Calculated properties

| compound | symmetry | theory | result |
|---|---|---|---|
| Pd<sub>2</sub>ScLaGe<sub>2</sub> | P-3m1 | r²SCAN | interband ε2 (3 eV) 11; interband ε2 (5 eV) 10 |
| PtPdMnSc | F-43m | r²SCAN | interband ε2 (3 eV) 8.0; interband ε2 (5 eV) 12 |
| In<sub>3</sub>Au<sub>4</sub>Y | R-3m | r²SCAN | interband ε2 (3 eV) 12; interband ε2 (5 eV) 4.3 |
| AgEuFr<sub>2</sub>Br<sub>6</sub> | Fm-3m | r2SCAN+rVV10 | interband ε2 (3 eV) 0.08; interband ε2 (5 eV) 1.4 |
| Y<sub>4</sub>LiS<sub>5</sub> | I4/m | r²SCAN | interband ε2 (3 eV) 0.67; interband ε2 (5 eV) 4.5 |
| InZnAgZr | Pmmm | r²SCAN | interband ε2 (3 eV) 12; interband ε2 (5 eV) 11 |
| HfTaCo | Fmmm | r²SCAN | interband ε2 (0.5 eV) 101; interband ε2 (0.75 eV) 66; interband ε2 (1 eV) 53; interband ε2 (1.25 eV) 41; interband ε2 (1.5 eV) 36; interband ε2 (2 eV) 25 |
| La<sub>3</sub>Ge<sub>4</sub> | Cmcm | r²SCAN | interband ε2 (0.5 eV) 25; interband ε2 (0.75 eV) 26; interband ε2 (1 eV) 30; interband ε2 (1.25 eV) 27; interband ε2 (1.5 eV) 26; interband ε2 (2 eV) 23 |
| Ga<sub>2</sub>CuNiLa | P4/nmm | r²SCAN | interband ε2 (0.5 eV) 93; interband ε2 (0.75 eV) 46; interband ε2 (1 eV) 27; interband ε2 (1.25 eV) 24; interband ε2 (1.5 eV) 18; interband ε2 (2 eV) 15 |
| InAu<sub>6</sub>Ag<sub>5</sub> | Immm | r²SCAN | interband ε2 (0.5 eV) 52; interband ε2 (0.75 eV) 25; interband ε2 (1 eV) 11; interband ε2 (1.25 eV) 6.9; interband ε2 (1.5 eV) 4.3; interband ε2 (2 eV) 3.7 |
| AuZr<sub>3</sub>Hf<sub>3</sub>Sb<sub>2</sub> | P-62m | r²SCAN | interband ε2 (0.5 eV) 39; interband ε2 (0.75 eV) 29; interband ε2 (1 eV) 28; interband ε2 (1.25 eV) 28; interband ε2 (1.5 eV) 30; interband ε2 (2 eV) 19 |
| PdMnLaSi<sub>2</sub> | I-4m2 | r²SCAN | interband ε2 (0.5 eV) 25; interband ε2 (0.75 eV) 22; interband ε2 (1 eV) 16; interband ε2 (1.25 eV) 13; interband ε2 (1.5 eV) 16; interband ε2 (2 eV) 18 |